DFT results

r2SCAN with a full core hole run on a-InGaZnO4, O atom (of a hydroxyl; neighbours Ga at 1.86 Å (which has 5 O), In at 2.17 Å (6 O); H at 1.035 Å; 1.03 Å from the defect) at interstitial H (charge +1; as a hydroxyl; nearest metals Ga at 2.3 Å, Zn at 2.6 Å, In at 2.8 Å, In at 2.9 Å and In at 3.0 Å), spectrum broadened by 1 eV, photon energies calibrated using the experimental ZnO peak (remark: not checked against measurements; a learned potential made the glass; includes a lasting rearrangement of the glass) finished: maximum cross-section σ_max of the 1st of 2 O K-edge absorption peaks = 0.73 Mb, O K-edge absorption cross section at the 2nd of 2 peaks = 1.50 Mb
DFT-r2SCAN run on additional H atom in a-Ti42Si8N50, in one cell, at the highest saddle of the easiest endless path, with nearby atoms N 1.24, Ti 1.89, Ti 1.91, Ti 1.95 Å away (remark: a learned potential made the glass) finished: imaginary vibrational frequency of H in the fixed host (lowest of three modes) = 826 cm⁻¹, frozen-host H vibrational frequency ν2 (second of three in ascending order) = 1174 cm-1, highest of the three normal-mode frequencies of hydrogen in a rigid host = 1466 cm-1
DFT-r2SCAN run on wurtzite beryllium monoxide (space group P63mc, No. 186), Ta_Be (remark: this charge state isn't settled) finished: Q_Bader(Ta), q = 0 = 1.49 e
r2SCAN+rVV10 run on HCl on an amorphous Al2O3 film surface with [OH] = 7.2 nm⁻², undissociated, 0.90 molecules/nm² (remark: not checked against measurements; one small patch, and a learned potential made the glass; the surface is metastable, as it has a lower form; at best metastable, as a reacted form is lower in r2SCAN+rVV10) finished: E_ads (negative for stable adsorption) = -0.53 eV
ωB97M-V//ωB97X-D3(BJ) run on gas-phase dissociation CoCl2(NCMe)⁻ (in loosely held pieces) → CoCl2⁻ + MeCN, NCMe: acetonitrile (remark: not checked against measurements) finished: ΔE of dissociation at 0 K = 0.44 eV
r2SCAN+rVV10 run on clean (110) surface of tungsten, reaction [C2H3O2]* + HfCl4 → Cl* + [C2H3O2]HfCl3* at a full inhibitor layer of acetic acid (bound by AcOH → C2H3O2* + ½ H2; 7.4 per nm²), less one molecule per cell,, 1.48 nm² periodic slab model (remark: not checked against measurements) finished: apparent activation energy relative to the separated reactants = 0.61 eV, surface reaction barrier starting from the adsorbed state = 0.98 eV, reaction energy from the separated reactants to the adsorbed products = 0.35 eV
LAK on r2SCAN geometries run on InN (indium mononitride) (space group P63mc, No. 186), mixed-type threading dislocation with Burgers vector a+c, 1/3⟨11-23⟩(1-100) slip system, dislocation line along [0001], lowest-energy core configuration found, dipole supercell with cores 19 Å apart (remark: the same calculation in HSE06 missed its lab check; the cell has little or no gap, so it may not be converged; bands overlap or are partly filled) finished: E_HOMO − E_VBM(bulk) over both dislocation cores, with bulk Eg = 0.23 eV = 0.32 eV, lowest unoccupied state above the bulk valence band maximum, over both dislocation cores, for a bulk band gap of 0.23 eV = 0.30 eV
r2SCAN+rVV10 run on bare bixbyite In2O3(111), reaction SiMe3(NMe2) → SiMe3* + NMe2* (dissociative adsorption), 1.78 nm² simulation cell finished: ZPE(TS) − ZPE(adsorbed state) = -0.03 eV, difference in zero-point energy between the transition state and the separated reactants = -0.03 eV, zero-point energy correction to the adsorption energy before reaction = -0.01 eV, change in zero-point energy from the separated reactants to the product = -0.01 eV
DFT-PBEsol run on Pca2₁ HfO2 with 6.25% Al on cation sites, compensated by vacancies on 1.56% of O sites, Hf30Al2O63 SQS (one configuration), (001) film, in-plane strain +2% biaxial, single domain, long axis labelled 1, polarization axis labelled 3 with its sense taken from the fluorite parent (remark: not checked against measurements) finished: C11 = 224 GPa, C22 = 347 GPa, C33 = 354 GPa, C23 = 114 GPa, C13 = 72 GPa, C12 = 66 GPa
optB88-vdW//r2SCAN+rVV10 run on a-Si2N2O with NH2, OH and NH surface densities of 1.7, 3.4 and 3.4 nm⁻², reaction N-H* + GeCl4 → N-GeCl3* + HCl, 1.18 nm² periodic slab model (remark: r2SCAN+rVV10 missed its lab check on barriers; includes a surface proton's move; its edge-sharing tetrahedra may be unusually reactive; one patch of a glass that a learned potential made; the slab has a lower form) finished: surface reaction barrier starting from the adsorbed state = 0.71 eV
r2SCAN+rVV10 run on (2,4-dimethylpentadienyl)(ethylcyclopentadienyl)ruthenium adsorbed on hydroxylated monoclinic HfO2(-111), with 2.3 terminal OH and 2.3 bridging OH per nm², coverage 0.76 per nm², intact finished: shortest interfacial C-Hf bond, adsorbate C to substrate Hf = 2.84 Å, largest adsorption-induced change in Ru-C bond length = 0.027 Å
scalar-relativistic r2SCAN run on an isolated pair of neutral S and Se atoms, lowest electronic state found finished: ε_HOMO(R = 1.8 Å) = -5.47 eV, ε_HOMO(R = 2 Å) = -5.99 eV
PBE0-D3(BJ)//ωB97X-D3(BJ) run on gas-phase dissociation RuEt(CO)2 → RuEt(CO) + CO (remark: not checked against measurements) finished: D_0 = 2.02 eV
RPBE//rev-vdW-DF2 run on SiCl4* → SiCl3* + Cl* on Ru/Si-terminated RuSi(110) with the CsCl structure (remark: DFT didn't follow the whole path; the reactant is unbound in this method, so this means little) finished: energy barrier for the surface reaction from the adsorbed initial state = 1.11 eV
ωB97M-V//r2SCAN+rVV10 run on aniline adsorbed on 4H-SiC(0001), with one H on each top Si atom, undissociated, 1.02 molecules/nm² (remark: not checked against measurements) finished: E_ads (negative for stable adsorption) = -0.57 eV
B2GP-PLYP-D3(BJ)//ωB97X-D3(BJ) run on reaction TiO(OH)2(g) → Ti(OH)2(g) + O(g) (remark: not checked against measurements) finished: D_0 = 7.00 eV
rev-vdW-DF2 on r2SCAN+rVV10 geometries run on SiO2 (amorphous, densified), one NO molecule, guest in the most stable position of one cell, its centre 2.85 Å from the nearest atom of the empty glass, nearest guest–host pair N–O at 2.70 Å (remark: not checked against measurements; the glass is a bond-switching model; the search can miss sites where the gas takes an electron or reacts) finished: gas insertion energy E_ins (w.r.t. the free gas, negative for binding) = -0.20 eV
PBE0-D3(BJ) run on gaseous GeH2(NCMe), NCMe: acetonitrile finished: Ge-L bond length (L bound through H) = 1.586 Å, Ge-L bond length (L bound through N) = 2.085 Å, intrinsic atomic orbital charge on the central Ge = 0.02 e, Bader charge of the central Ge atom = 0.81 e
DFT-r2SCAN run on a Si dangling bond (backed by two Ge and one Si) with added O near the interface of HfO2/SiO2 on Si0.75Ge0.25(001) strained to Si, 0.6 Å into the Si0.75Ge0.25 from interface 4, the lower (001) face of Si0.75Ge0.25 against SiO2 (remark: one site in one model; the site was built around H, so may be tight; a lower structure may be missing; the passivant also bonds to other atoms; not checked against measurements) finished: binding energy of O relative to a free O atom (positive if bound), charge state -1 before and after binding = 7.77 eV, energy cost of removing the bound O as a free atom with the Fermi energy at the valence band edge Ev of Si0.75Ge0.25 = 7.49 eV, O removal energy referenced to the free atom at EF = (Ec + Ev)/2 of Si0.75Ge0.25 (positive if bound) = 7.77 eV, energy cost of removing the bound O as a free atom with EF at the conduction band edge of Si0.75Ge0.25 = 7.77 eV
PBEsol on r2SCAN+rVV10 geometries run on a free-standing (111) film of 8 cation layers cut from monoclinic (P21/c) Hf0.5Zr0.5O2, Hf and Zr in alternate planes, in-plane lattice relaxed, with areas as cut, bare (remark: not checked against measurements) finished: E_surf (mean of both faces) = 1.30 J/m2, ΔE vs. bulk monoclinic (P21/c) = 248.1 meV per cation, magnitude of the vacuum-level step across the film = 0.02 eV
rev-vdW-DF2 run on H-terminated Si(100)-(2×1) (one H per dimer atom), ordered monolayer of the alkene C4H8 (Si-H* + R-CH=CH2 → Si-CH2CH2R*, R = ethyl), 3.38 × 10¹⁴ molecules/cm², 2 per cell (remark: not checked against measurements) finished: ΔE_rxn per molecule (vs uncoated surface + gas, negative if favourable) = -1.56 eV, reaction energy per unit area relative to the uncoated surface and gas-phase molecules (negative = favorable) = -5.3 eV/nm²
r2SCAN+rVV10 run on CdTiO3 with the perovskite structure, stress-free, space group Pna21 (remark: not checked against measurements) finished: O contribution to the valence band maximum = 0.89, Cd contribution to the valence band maximum = 0.09, fractional contribution of titanium to the conduction band edge = 0.95
DFT-r2SCAN run on beta-Si3N4 (space group P63/m), Zr on Si's site, net spin 1 μB at charge -1 and 0 μB at charge -2 (remark: such barriers missed their lab check, and real ones can be far lower) finished: classical electron capture barrier at charge -1 from the configuration coordinate diagram = 0.10 eV, electron capture barrier from Marcus theory (initial charge state -1) = 0.12 eV, hole capture barrier from Marcus theory (initial charge state -2) = 2.12 eV
DFT-PBEsol run on interstitial C at the (113) twin boundary in C54 TiSi2, 1.4 solute atoms per nm², with a the shortest axis and c the longest (remark: not checked against measurements) finished: minimum E_seg with respect to an equivalent bulk TiSi2 site (negative if bound) = -1.82 eV
r2SCAN + Boltzmann transport with a constant relaxation time run on A15 GaNb3, r2SCAN lattice parameters and atomic positions (remark: this method missed its lab check on Hall coefficients for a constant mean free path; the lattice has imaginary phonons at 295 K in one or more functionals; the mean Hall coefficient's sign depends on the scattering that is assumed) finished: weak-field ordinary Hall coefficient at 295 K = 0.733 ×10⁻¹⁰ m³/C
r2SCAN+rVV10 run on porous carbon-doped oxide (SiCOH) with a methyl-to-silicon ratio of 2:3 (Si27C18O45H54 supercell), reaction Si-CH3 + HCl → Si-Cl + CH4 of one molecule with one Si-CH3 bond, single representative site, Si-C length 1.83 Å, attacked Si coordination 3 O + 1 C, leaving C coordination 3 H + 1 Si, angles at C of 110, 111 and 111 deg to the bond, intact molecule beside it (remark: the glass is a bond-switching model) finished: net Bader charge of the silicon atom under attack = 3.16 e, q_Bader(leaving C) = -0.75 e, QTAIM charge of the molecule's Cl atom = -0.41 e, transferred-H Bader charge = 0.38 e
scalar-relativistic r2SCAN run on pair of neutral Al and Hg atoms in vacuum, lowest electronic state found, interaction energy divided by the bare nuclear Coulomb repulsion (remark: not checked against measurements) finished: screening function Φ(R = 0.6 Å) = 0.0342, screening function Φ(R = 0.7 Å) = 0.0238, screening function Φ(R = 0.8 Å) = 0.0171, screening function Φ(R = 0.9 Å) = 0.0123, screening function Φ(R = 1 Å) = 0.00868, screening function Φ(R = 1.1 Å) = 0.00612
DD-r2SCAN run on diamond-cubic germanium, S_i diffusion, path: the lowest for long-range travel, charge 0 (remark: the same calculation in r2SCAN missed its lab check) finished: lowest principal component of the activation elastic dipole tensor, transition state minus the orientation average of the ground state (positive if the crystal expands) = -3.0 eV, intermediate principal value of the saddle-point elastic dipole tensor relative to the orientation-averaged ground state (positive = expansive) = -0.4 eV, highest principal value of the activation elastic dipole tensor (saddle point minus orientation-averaged ground state, positive for expansion) = 8.7 eV
r2SCAN ΔSCF run on indium gallium oxide (amorphous, 2 In per 1 Ga), In atom (neighbours O at 2.06, 2.07, 2.15, 2.21 and 2.38 Å; nearest metal In at 3.19 Å; 2.61 Å from the defect) at an O vacancy (charge +2; the missing O was bonded to 3 In and 1 Ga; nearest metals Ga at 2.1 Å, In at 2.2 Å, In at 2.6 Å, In at 2.6 Å and Ga at 3.3 Å) (remark: not checked against measurements; a learned potential made the glass; without the cell's charged background, about 0.2 eV higher per unit of positive charge) finished: ΔEB(In 3d) with respect to the pristine-film In average = 0.74 eV
DFT-r2SCAN run on gallium zinc oxide (amorphous, 1 Ga per 5 Zn), O atom (bonded to 1 Ga and 3 Zn; 3.35 Å from the defect) at an O vacancy holding one H (charge +1; as H on metal; the missing O was bonded to 4 Zn; nearest metals Zn at 1.7 Å, Zn at 2.1 Å, Zn at 2.7 Å, Zn at 2.7 Å and Ga at 3.2 Å) (remark: not checked against measurements; a learned potential made the glass; without the cell's charged background, about 0.2 eV higher per unit of positive charge; with the core hole its sign may differ) finished: initial-state ΔBE(O 1s) vs. the O mean in the defect-free film = -0.18 eV, ΔEB(O 1s, initial state) with respect to the same site in the defect-free cell = -0.02 eV
DFT-HSE06 run on substrate-free 1L-SnO with one adsorbed Au atom (remark: such sites, shapes and spins missed their lab check) finished: vertical distance of Au above the outermost atomic plane, charge +1 = 1.75 Å, Bader (QTAIM) charge of the Au atom, q = +1 = -0.26 e, μ_spin, net, at charge 0 = 1 μB, nearest-neighbor Au–Sn distance in charge state 0 = 2.83 Å, vertical distance of Au above the outermost atomic plane, charge 0 = 1.53 Å, Bader (QTAIM) charge of the Au atom, q = 0 = -0.42 e
PBEsol ΔSCF on r2SCAN+rVV10 geometries run on clean Si-Co-Si trilayer-terminated CoSi2(111), surface Si atom (bonded to 3 Co and 2 Si, and to Cl and Zr of the adsorbate; 0.1 Å below the adsorbate-free surface's top heavy atom; one of 2 alike) beside reacted ZrCl4 (split into Cl3Zr (on Co and Si) and Cl (on Co and Si)), coverage 0.91 × 10¹⁴ cm⁻² (remark: its lab check passed, but had no case like this; other products may be lower) finished: EB(Si 2p3/2) (EF = 0, calibrated to one experimental line) = 99.67 eV, Si 2p3/2 binding energy shift relative to the substrate peak = 0.10 eV